DFT results

formula & space group & system & theory & remark & result \\
\hline
rutile TiO₂ & - & Hᵢ & DFT-HSE06 & a further charge may be stable; not checked against measurements & most positive stable charge state 1 e; lower end of the stable charge-state range 0.00 e \\
zinc-blende InAs & F4̄3m, cubic & Pᵢ & r2SCAN+rVV10 with HSE06 band edges & a lower state may be missing; this method missed its lab check & most positive stable charge state 1 e; lower end of the stable charge-state range 0.00 e \\
t-ZrO₂ & - & Niᵢ & DD-RSH-CAM & a further charge may be stable; a lower state may be missing; this method missed its lab check & most positive stable charge state 4 e; lower end of the stable charge-state range 0.00 e \\
sinoite (Si₂ON₂) & - & Ag(Si) & DFT-HSE06 & - & most positive stable charge state 1 e; lower end of the stable charge-state range -3 e \\
zinc-blende GaP & F-43m & Ti on Ga's site & DD-RSH-CAM & this method missed its lab check & most positive stable charge state 1 e; lower end of the stable charge-state range -1 e \\
rutile SnO₂ & P4₂/mnm, tetragonal & Asᵢ & DD-RSH-CAM & a lower state may be missing; this method missed its lab check & most positive stable charge state 5 e; lower end of the stable charge-state range 0.00 e \\
3C-SiC & - & Wᵢ & DFT-HSE06 & a lower state may be missing; a charge may not be stable; this method missed its lab check & most positive stable charge state 4 e \\
zinc-blende AlAs & F-43m & C on As's site & DFT-HSE06 & not checked against measurements & most positive stable charge state 0.00 e; lower end of the stable charge-state range -1 e \\